Simulation summary

| Formula | Space group | System | Method | Remark | Result |
|---|---|---|---|---|---|
| WSn3STe7 | Pm | - | rev-vdW-DF2 | - | ΔH_f -0.10 eV per atom |
| trigonal MnFePtCo9 | P3m1 | - | MACE-MPA-0 (machine-learned potential) | without LO-TO splitting | top zone-centre optical mode 232 cm-1 |
| trigonal TaMo3S4Se4 | P3m1 | -2% isotropic strain within the (0001) plane | rev-vdW-DF2 | - | atomic volume 18.9 A^3/atom |
| In2BAs3 | P3m1 | +1% uniaxial strain along [0001] | GGA-PBEsol | - | average DOS within approximately ±0.2 eV of the Fermi level 0.070 states/eV per atom; strain energy per atom 0.879 meV/atom; longitudinal stress in uniaxial tension (+) or compression (−) 1.327 GPa |
| tetragonal TaNbO5 | I4mm | - | HSE06@PBE | - | theoretical minimum direct band gap 3.150 eV |
| hexagonal SnZnSe2 | P-6m2 | - | HSE | - | theoretical band gap 0.82 eV |
| B2Al4N3Sb3 | P3m1 | - | LDA | doubtful: it includes the strain energy of another functional's geometry | ΔH_f -0.17 eV per atom |
| Pb3SnTi2O9 | Cmmm | - | MACE-MPA-0 (machine-learned potential) | - | ΔH_f -2.13 eV per atom |